Calculated properties

compound  space group  case  method  remark  result
extra oxygen atom in an interstitial position near the boundary between HfO$_2$ (amorphous) and MoS$_2$ (monolayer)  -  5.5 Å from interface 1 in a-HfO$_2$, coordinated by 1 Hf and 1 O in the +1 charge state and by 3 Hf in the -2 charge state  HSE06+D3(BJ)  one site in one model; a metastable level; includes a wider rearrangement of the stack; the defect moves or rebonds away from this site; its depth differs with its charge; this method missed its lab check; includes rebonding  ΔQ between the relaxed geometries of charge states 0 and -1 13.4 amu^½ Å
3C-SiC  F$\bar{4}$3m  substitutional Mn impurity at the Si site, N↑ − N↓ equivalent to 4 μB at q = -1 and 5 μB at q = -2  DD-r2SCAN  -  mass-weighted atomic displacement between the relaxed -1 and -2 charge states 0.77 amu^½ Å; largest atom displacement on changing charge state, -1/-2 0.07 Å
Sn on Si's site near the interface of SiO2 on Si0.75Ge0.25(001) strained to Si  -  1.1 Å into the amorphous SiO2 from interface 1, at a site bonded to 4 O  HSE06  one site in one model; one charge is only metastable; this method missed its lab check; includes rebonding  ΔQ between the relaxed geometries of charge states 0 and -2 15.9 amu^½ Å
A-La$_2$O$_3$  -  substitutional C impurity at the La site, N↑ − N↓ equivalent to 2 μB at q = -3 and 1 μB at q = -4  DD-r2SCAN  the same atoms are lower as another defect  mass-weighted atomic displacement between the relaxed -3 and -4 charge states 3.24 amu^½ Å; largest atom displacement on changing charge state, -3/-4 0.16 Å
alpha-Al$_2$O$_3$  R$\bar{3}$c  substitutional vanadium impurity at the Al site, N↑ − N↓ equivalent to 1 μB at q = +1 and 2 μB at q = 0  r2SCAN  -  mass-weighted atomic displacement between the relaxed +1 and 0 charge states 1.06 amu^½ Å; largest atom displacement on changing charge state, +1/0 0.13 Å
wurtzite GaN  P63mc  B on Ga's site next to Be on Ga's site, net spin 1 μB at charge 0 and 0 μB at charge -1  DD-r2SCAN  the pair isn't bound at some charges  mass-weighted atomic displacement between the relaxed 0 and -1 charge states 2.67 amu^½ Å; largest atom displacement on changing charge state, 0/-1 0.47 Å
Zn_Hf defect near the interface between amorphous HfO$_2$ and the amorphous In$_3$GaZn$_2$O$_8$ beneath it  -  6-coordinated site (all O) in amorphous HfO$_2$, 5.4 Å away from interface 1  HSE06  one site in one model; involves a charge at which the stack's own anions bond to each other; this method missed its lab check; includes rebonding  ΔQ between the relaxed geometries of charge states 0 and -2 13.9 amu^½ Å
tetragonal SrTiO3  I4/mcm  Ru on Ti's site, net spin 3 μB at charge +1 and 2 μB at charge 0  r2SCAN  depends on the cell's size; may include a distortion of the host itself  mass-weighted atomic displacement between the relaxed +1 and 0 charge states 1.71 amu^½ Å; largest atom displacement on changing charge state, +1/0 0.08 Å
monoclinic HfO$_2$  -  Ca–F defect pair (Ca$_\text{Hf}$–F$_\text{i}$), total magnetic moment 1 μB for q = -2 and 0 μB for q = -3, metastable configuration at q = -3  DD-r2SCAN  one charge is never the lowest (negative U)  mass-weighted atomic displacement between the relaxed -2 and -3 charge states 3.42 amu^½ Å; largest atom displacement on changing charge state, -2/-3 0.37 Å
ordered Hf$_{0.5}$Zr$_{0.5}$O$_2$  Pc  vacancy–H defect pair (V$_\text{O}$–H$_\text{i}$), O site, 2 Hf + 1 Zr neighbours at a mean 2.11 Å, net moment 1 μB at charge +2 and 0 μB at charge +1, metastable form at charge +2  DD-r2SCAN  one charge is never the lowest (negative U); the pair isn't bound at some charges  mass-weighted atomic displacement between the relaxed +2 and +1 charge states 3.29 amu^½ Å; largest atom displacement on changing charge state, +2/+1 0.17 Å
Si  -  Al–C defect pair (Al$_\text{Si}$–C$_\text{i}$), total magnetic moment 1 μB for q = 0 and 0 μB for q = -1, metastable configuration at q = 0  DD-r2SCAN  -  mass-weighted atomic displacement between the relaxed 0 and -1 charge states 0.90 amu^½ Å; largest atom displacement on changing charge state, 0/-1 0.10 Å
diamond (C)  -  Be–H defect pair (Be$_\text{C}$–H$_\text{i}$), N↑ − N↓ equivalent to 1 μB at q = 0 and 0 μB at q = -1  HISS  -  mass-weighted atomic displacement between the relaxed 0 and -1 charge states 0.51 amu^½ Å; largest atom displacement on changing charge state, 0/-1 0.12 Å
α-quartz SiO$_2$  -  Mg–P defect pair (Mg$_\text{Si}$–P$_\text{Si}$), N↑ − N↓ equivalent to 1 μB at q = -2 and 0 μB at q = -3  DD-r2SCAN  one charge is never the lowest (negative U); the pair isn't bound at some charges; an unsure charge correction  mass-weighted atomic displacement between the relaxed -2 and -3 charge states 6.71 amu^½ Å; largest atom displacement on changing charge state, -2/-3 1.18 Å
anatase (TiO$_2$)  -  substitutional Co impurity at the Ti site, total magnetic moment 3 μB for q = +2 and 2 μB for q = +1, metastable configuration at q = +1  HSE06  the same atoms are lower as another defect; the spin is unsure  mass-weighted atomic displacement between the relaxed +2 and +1 charge states 1.69 amu^½ Å; largest atom displacement on changing charge state, +2/+1 0.10 Å
β-Si$_3$N$_4$  -  substitutional Tc impurity at the Si site, total magnetic moment 1 μB for q = -2 and 0 μB for q = -3, metastable configuration at q = -3  r2SCAN  one charge is never the lowest (negative U); one charge would lose its carrier to a band  mass-weighted atomic displacement between the relaxed -2 and -3 charge states 3.09 amu^½ Å; largest atom displacement on changing charge state, -2/-3 0.28 Å
S on O's site near the interface of amorphous Al2O3 on monolayer MoS2  -  6.6 Å into the amorphous Al2O3 from interface 1, at a site bonded to 3 Al  HSE06+D3(BJ)  one site in one model; includes a wider rearrangement of the stack; this method missed its lab check; includes rebonding  ΔQ between the relaxed geometries of charge states +2 and 0 20.4 amu^½ Å
sulfur in place of carbon close to where SiO$_2$ meets the polar surfaces of the 4H polytype of SiC  -  SiC side of interface 1 between Si-face 4H-SiC(0001) and SiO$_2$, depth 1.2 Å, site with bonds to 4 Si  HSE06  one site in one model; this method missed its lab check; includes rebonding  ΔQ between the relaxed geometries of charge states +2 and 0 4.8 amu^½ Å
a Si dangling bond (backed by two O and one Ge) near the interface of SiO2 on Ge(001)  -  1.1 Å into the amorphous SiO2 from interface 2  HSE06  one site in one model; one charge is only metastable; this method missed its lab check; includes rebonding  ΔQ between the relaxed geometries of charge states +1 and -1 14.8 amu^½ Å
In vacancy near where Al$_2$O$_3$ meets the cation-terminated (001) face of In$_{0.5}$Ga$_{0.5}$As  -  9.3 Å into the In0.5Ga0.5As from interface 2, the lower cation-terminated (001) face of In0.5Ga0.5As against Al2O3, at a site bonded to 4 As  HSE06  one site in one model; the defect moves or rebonds away from this site; this method missed its lab check; includes rebonding  ΔQ between the relaxed geometries of charge states +1 and -2 23.2 amu^½ Å
baddeleyite (ZrO$_2$)  -  substitutional Ag impurity at the Zr site, total magnetic moment 1 μB for q = +2 and 0 μB for q = +1, metastable configuration at q = +1  HSE06  the same atoms are lower as another defect  mass-weighted atomic displacement between the relaxed +2 and +1 charge states 2.36 amu^½ Å; largest atom displacement on changing charge state, +2/+1 0.13 Å
O_i point defect near the interface of a-Al$_2$O$_3$ on a-InGaZn$_4$O$_7$  -  on the a-Al$_2$O$_3$ side, 0.3 Å from interface 2, bonds to Al: 3 at charge 0, 3 at charge -2  HSE06  one site in one model; the defect moves or rebonds away from this site; not converged with the cell's size; this method missed its lab check; includes rebonding  ΔQ between the relaxed geometries of charge states 0 and -2 14.2 amu^½ Å
N on O's site near the interface of amorphous Al2O3 on amorphous In3GaZn2O8  -  0.2 Å into the amorphous Al2O3 from interface 1, at a site bonded to 3 Al  HSE06  one site in one model; this method missed its lab check; includes rebonding  ΔQ between the relaxed geometries of charge states +1 and -1 11.9 amu^½ Å
cubic Y$_2$O$_3$  Ia$\bar{3}$  Y-site vacancy, at the Y site with 6 O neighbors (average distance 2.28 Å), spin moment 0 μB in the -1 charge state and 1 μB in the -2 charge state, with the -1 charge state in a metastable structure  DD-r2SCAN  one charge is never the lowest (negative U); a lower electronic state was found; one charge would lose its carrier to a band  mass-weighted atomic displacement between the relaxed -1 and -2 charge states 2.60 amu^½ Å; largest atom displacement on changing charge state, -1/-2 0.15 Å
rhombohedral perovskite LaAlO$_3$  -  Al-site vacancy, N↑ − N↓ equivalent to 1 μB at q = -2 and 0 μB at q = -3  HSE06  one charge is never the lowest (negative U)  mass-weighted atomic displacement between the relaxed -2 and -3 charge states 3.47 amu^½ Å; largest atom displacement on changing charge state, -2/-3 0.22 Å